Calculated properties

Calculations on the reaction O-H* + SiH2Me2 → O-SiHMe2* + H2 (first ligand exchange) on (101) surface of α-cristobalite SiO2 with 4.9 Q³ silanols per nm² (1.63 nm² supercell) with r²SCAN+rVV10 yield a post-reaction HOMO level of the slab relative to E_vac (any gaseous by-product removed) of -7.64 eV, a vacuum-referenced LUMO level of the slab after the step and desorption of any gaseous product of -1.41 eV and an outward dipole of the supercell after the reaction and removal of any gaseous by-product, minus that of the pre-reaction surface of 0.15 e Å.